Computed values

According to r2SCAN+rVV10, C12H14CoN4O6S2 (P21/c) has a closest O–H contact distance of 0.97 Å, a closest C–H contact distance of 1.08 Å, a closest C–N contact distance of 1.17 Å, a closest O–N contact distance of 1.32 Å, a closest C–O contact distance of 1.35 Å and a closest C–S contact distance of 1.63 Å. At the HSE06 level, Pd3 Si1 Sr2 (R-3m, #166) shows a calculated band-gap energy of 0.0 eV. At the r²SCAN level, Sr3P3O10Cl (Pnma) shows an average Bader charge of Sr of 1.70 e, an average Bader charge of P of 3.86 e, an average Bader charge of O of -1.59 e and an average Bader charge of Cl of -0.81 e. At the r2SCAN+rVV10 level, C16H14O10 (P-1) shows a 2p-projected electron count per C site in the occupied bands of 2.5, a normalized first moment of the occupied C 2p projected density of states about the VBM of -4.91 eV, a 1s-projected electron count per H site in the occupied bands of 0.5, a normalized first moment of the occupied H 1s projected density of states about the VBM of -6.53 eV, a 2p-projected electron count per O site in the occupied bands of 4.7 and a normalized first moment of the occupied O 2p projected density of states about the VBM of -4.11 eV. At the r²SCAN level, Al1 In3 Y5 (P6_3/mcm, #193) shows a closest Y–Al contact distance of 3.03 Å, a closest Y–In contact distance of 3.12 Å and a dNN(Y–Y) of 3.32 Å. According to r2SCAN+U, Mn1 O6 Pt1 Sr2 (I4/m, #87) has a mean atomic volume of 12 Å^3/atom. At the r2SCAN+rVV10 level, trigonal platinum dibismuthide (P31m, #157) shows a N_5d(EF) of Pt in states/(eV·Pt atom) of 0.15, a N_6s(EF) of Bi in states/(eV·Bi atom) of 0.021 and a N_6p(EF) of Bi in states/(eV·Bi atom) of 0.33. At the r2SCAN+U+rVV10 level, Ag1 Cl8 Fe2 Sr1 (C2/m, #12) shows a calculated minimum direct band gap of 0.88 eV. According to r²SCAN, Au1 Ho1 (Pm-3m, #221) (remark: metallic, and in good metals electrons carry most of the heat) has a B/G of 2.79, a longitudinal elastic wave velocity (vl) of 3.33 km s⁻¹, a sound velocity vT (shear mode) of 1.64 km s⁻¹, an average elastic wave velocity vm of 1.84 km s⁻¹, a θD of 194 K and a minimum phonon thermal conductivity of 0.46 W/m·K. According to r2SCAN+rVV10 shifted to the HSE06 gap, Br4 Cs1 Rb1 Zn1 (P2_1/m, #11) has a refractive index in the long-wavelength limit of 1.74, an optical dielectric constant of 3.01, a refractive index n (λ = 589 nm) of 1.77, a birefringence in the long-wavelength limit of 0.011, a birefringence at a wavelength of 589 nm of 0.012 and a Vd of 35. According to r2SCAN+rVV10, Au4 Ba3 Sb4 (C2/m, #12) has a mean atomic volume of 29 Å^3/atom. At the HSE06 level, P2 S6 Th1 (P4_2/m, #84) shows a calculated minimum direct band gap of 3.65 eV, a calculated band gap with SOC of 3.49 eV and a calculated minimum direct band gap with spin-orbit coupling of 3.66 eV.